Simulation summary

Cu2CdTiS4 [P-42m] by r²SCAN → density 4.09 g/cc, E_coh 3.97 eV/atom
AlGaSeS2 [No. 158] by r2SCAN+rVV10 → density 3.74 g/cc, E_hull (compound itself excluded from the hull) 33 meV per atom, E_coh 4.09 eV/atom
Fe3MoB4 [No. 59] by r²SCAN → density 7.29 g/cc, E_hull (compound itself excluded from the hull) 34 meV per atom, E_coh 5.85 eV/atom, total DOS at the Fermi energy 0.47 per eV per atom
β-NaFeO2-type cadmium germanium nitride by r2SCAN+rVV10 → density 6.80 g/cc, E_hull (compound itself excluded from the hull) -26 meV per atom, E_coh 3.91 eV/atom
HfSc2S4 [No. 65] by PBEsol → density 4.98 g/cc, E_hull (compound itself excluded from the hull) 2 meV per atom, total DOS at the Fermi energy 0.40 per eV per atom
Au8Sc7LaGe8 [No. 156] by r²SCAN → density 9.35 g/cc, E_hull (compound itself excluded from the hull) 32 meV per atom, E_coh 4.55 eV/atom, total DOS at the Fermi energy 0.12 per eV per atom
Ag12RuO16P3 [No. 196] by r²SCAN → density 6.49 g/cc, E_hull (compound itself excluded from the hull) 62 meV per atom, E_coh 4.01 eV/atom
In2Ni6C [No. 225] by r²SCAN → density 9.28 g/cc, E_coh 4.59 eV/atom, total DOS at the Fermi energy 0.756 per eV per atom
ThSi2N2 [No. 164] by r2SCAN+D4 → density 6.34 g/cc, E_hull (compound itself excluded from the hull) 136 meV per atom
trihafnium tetranitride [No. 139] by r²SCAN → density 11.11 g/cc, E_hull (compound itself excluded from the hull) 215 meV per atom, E_coh 7.12 eV/atom, total DOS at the Fermi energy 0.17 per eV per atom [experiment: Hf3N4 (cubic (c-Hf3N4), I-43d): density = 13.06 g/cm³]
SnBe7Cu16Ge8Te32 [No. 81] by HSEsol → density 5.92 g/cc
ZnCa2GeO5 [No. 62] by r²SCAN → density 4.61 g/cc, E_hull (compound itself excluded from the hull) 128 meV per atom, E_coh 5.05 eV/atom
Han blue (BaCuSi4O10) by r2SCAN+U → density 3.47 g/cc, E_hull (compound itself excluded from the hull) 3 meV per atom [experiment: density = 3.57 g/cm³ (effenbergerite, measured specific gravity, natural mineral)]
TbNiGe [I41md] by r²SCAN → density 8.55 g/cc, E_hull (compound itself excluded from the hull) 24 meV per atom, total DOS at the Fermi energy 0.65 per eV per atom
HfZnMgS4 [No. 91] by r2SCAN+rVV10 → density 4.66 g/cc, E_hull (compound itself excluded from the hull) 31 meV per atom, E_coh 4.72 eV/atom
Bi3Pb3Au2Ni [No. 189] by r²SCAN → density 12.44 g/cc, E_coh 2.97 eV/atom, total DOS at the Fermi energy 0.438 per eV per atom